Simulation summary

[r2SCAN ΔSCF on r2SCAN+rVV10 geometries] bare Co(0001), surface Co atom (bonded to H and 9 Co, and to S of the adsorbate; 0.2 Å above the adsorbate-free surface's top heavy atom; one of 2 alike) beside reacted H2S (split into S (on Co) and 2 × H (on Co)), coverage 1.19 per nm² (remark: other products may be lower; about the mean of a spin-split line): core-level Co 2p3/2 binding-energy shift (relative to the substrate's own line) = -0.06 eV, initial-state part of the Co 2p3/2 shift (relative to the substrate's own line) = -0.05 eV, final-state (screening) part of the Co 2p3/2 shift (relative to the substrate's own line) = -0.01 eV
[RPBE ΔSCF on r2SCAN+rVV10 geometries] bare CoSi₂(111) slab whose topmost trilayer is Si–Co–Si, surface Co atom (bonded to 7 Si, and to C of the adsorbate; 0.4 Å below the adsorbate-free surface's top heavy atom) beside intact adsorbed CF2, θ = 0.91 nm⁻² (remark: its lab check passed, but had no case like this; at best metastable, as a reacted form is lower): core-level Co 2p3/2 binding-energy shift (relative to the substrate's own line) = -0.04 eV